DFT results

With PBEsol+U, we obtain for Ag6SiCrO8 [R3] (remark: doubtful: it relaxed to a cell whose proportions differ from the given one's by over 8%) a computed band-gap energy of 0.66 eV.